DFT results

formula; case; method; remark; change in Griffith work of interfacial separation per solute atom (Rice-Wang, negative if embrittling), solute on the TiN fracture surface [eV]; W_sep(segregated) − W_sep(clean) per unit area, solute on the TiN fracture surface [J/m^2]
Pd at the coincidence interface of Mo(110) with Ti-terminated TiN(111); one solute atom per 0.98 nm², matched at 14:13 surface cells, rotated by 0.8°, TiN strained by 0.2% and -2.7%; DFT (r2SCAN); "this method missed its lab check; an idealized interface, with no sites tried inside the TiN"; -0.82; -0.13